Calculated properties

Task: estimate the r2SCAN+SOC result for the rubidium thallium fluoride Rb2TlF3 in C2/m.
Answer: magnitude of the valence-band spin splitting 0.00 meV, valence-band spin-splitting constant 0.00 eV Å, SOC-induced conduction-band spin splitting 0.00 meV and linear spin-splitting coefficient of the conduction band 0.00 eV Å

Task: estimate the r2SCAN result for IO8Rb3Sr3 in R-3m.
Answer: energy separation between the two highest valence bands 0.00 eV

Task: estimate the r2SCAN result for the Sc-Mg-Ag compound ScMg4Ag in P4/mmm.
Answer: modulus of rigidity (G) 27.4 GPa, E 69.4 GPa, ν 0.27, crystallographic density D_x 3.26 g/cm^3, B 49.2 GPa and universal anisotropy index (5G_V/G_R + K_V/K_R − 6) 3.2

Task: estimate the r2SCAN+U result for CaCuO2 in C2/m.
Answer: mean atoms-in-molecules (AIM) charge on Ca 1.54 e, mean atoms-in-molecules (AIM) charge on Cu 1.09 e and mean atoms-in-molecules (AIM) charge on O -1.32 e

Task: estimate the r2SCAN+rVV10 result for the rubidium lithium titanium antimonide Rb2LiTiSb2 in Ibam.
Answer: magnitude of the Ti spin magnetic moment with spin-orbit coupling 0.97 Bohr magnetons

Q: What does r2SCAN+rVV10 give for C12H18Au2CuN6 in P21?
A: The average Bader volume of Cu is 11.2 Å3, the average Bader volume of Au is 28.5 Å3, the average Bader volume of C is 9.4 Å3, the average Bader volume of N is 16.9 Å3 and the average Bader volume of H is 6.2 Å3.

Q: What does r2SCAN give for the barium yttrium palladium oxide Ba2YPdO6 in Fm-3m?
A: The d_NN(Pd–O) is 1.97 Å, the d_NN(Y–O) is 2.20 Å and the d_NN(Ba–O) is 2.95 Å.

Q: What does r2SCAN give for the Mg-Ti-Rh-In compound MgTiRhIn in P4mm?
A: The average Bader volume of Mg is 6.3 Å3, the average Bader volume of Ti is 10.9 Å3, the average Bader volume of Rh is 25.6 Å3 and the average Bader volume of In is 28.0 Å3.

Q: What does r2SCAN give for the La-Y-Cu compound La2YCu6 in P6/mmm?
A: The modulus of rigidity (G) is 19.2 GPa, the E is 53.1 GPa, the ν is 0.38, the crystallographic density D_x is 6.98 g/cm^3, the B is 73.2 GPa and the universal anisotropy index (5G_V/G_R + K_V/K_R − 6) is 0.28.

Task: estimate the r2SCAN shifted to the HSE06 gap result for Ca2OTe in P4/nmm.
Answer: lowest photon energy with direct absorption coefficient α_dir ≥ 1 μm⁻¹ 3.31 eV, computed onset–gap separation (E_onset − E_gap) 0.54 eV, lowest photon energy with direct absorption coefficient α_dir ≥ 10 μm⁻¹ 3.79 eV, α_dir(589 nm) 0.00 per μm and ideal solar cell efficiency η (thickness L = 0.5 μm, direct absorption) 2.5 %

Q: What does r2SCAN give for RbVO(SO4)2 in P212121?
A: The B_0 is 28 GPa.

Q: What does r2SCAN+U shifted to the HSE06 gap give for Na4Cu3FeO8 in R-3m?
A: The computed onset–gap separation (E_onset − E_gap) is 0.66 eV, the lowest photon energy with direct absorption coefficient α_dir ≥ 10 μm⁻¹ is 2.85 eV, the α_dir(589 nm) is 0.00 per μm and the ideal solar cell efficiency η (thickness L = 0.5 μm, direct absorption) is 10.9 %.

Q: What does r2SCAN+rVV10 give for SSe2SnY4 in Imma?
A: The volume is 24.7 Å³ per atom.

Task: estimate the r2SCAN+rVV10 result for C12H18N4O2 in C2/c.
Answer: conduction-band effective mass 4.10 m0

Q: What does r2SCAN+rVV10 give for RbTmMgTe3 in Cmcm?
A: The conduction-band effective mass is 0.46 m0.

Task: estimate the r2SCAN+U result for the gadolinium yttrium iron oxide Gd3YFe4O12 in Pm.
Answer: computed bandgap 2.68 eV

Q: What does r2SCAN give for the Ni-Cu-Ga compound Ni2CuGa in Fm-3m?
A: The L* is 78, the a* is 0.00, the b* is 7 and the chroma C* is 7.

Task: estimate the r2SCAN result for the cerium nickel silicide CeNi4Si in Cmmm.
Answer: cerium 5d density of states at the Fermi energy per eV per cerium atom 0.65, cerium 4f density of states at the Fermi energy per eV per cerium atom 1.42, nickel 3d density of states at the Fermi energy per eV per nickel atom 0.45 and silicon 3p density of states at the Fermi energy per eV per silicon atom 0.29

Q: What does HSE06 give for the potassium titanium chloride K3Ti2Cl9 in Cmc21?
A: The maximum magnitude of the atomic-sphere moment μ(Ti) is 0.80 Bohr magnetons.

Q: What does r2SCAN give for the copper cobalt selenide CuCoSe4 in P2/m?
A: The magnetic moment is 0.00 μB per atom.

Q: What does r2SCAN+rVV10 give for Cs3AgMg2Cl8 in P-3m1?
A: The V_zz(Ag) is -2.50 ×10²¹ V/m², the Ag quadrupolar asymmetry parameter η_Q is 0.00, the V_zz(Mg) is -1.23 ×10²¹ V/m², the Mg quadrupolar asymmetry parameter η_Q is 0.00, the Mg NQCC (absolute value) is 5.93 MHz and the highest zero-field quadrupole resonance frequency of the Mg nuclei is 1.78 MHz.

Q: What does r2SCAN+U give for the gadolinium silver iron oxide GdAg2FeO4 in P-3m1?
A: The conduction-band effective mass is 9.40 m0.

Task: estimate the r2SCAN result for the ytterbium magnesium hydride YbMgH4 in Cmc21.
Answer: conduction-band effective mass 1.10 m0

Q: What does r2SCAN+rVV10 give for PbS in I4/mmm (remark: elastically unstable)?
A: The C11 is 84.1 GPa, the C12 is 45.3 GPa, the C13 is 5.5 GPa, the C33 is 34.9 GPa, the C44 is -10.5 GPa and the C66 is 59.4 GPa.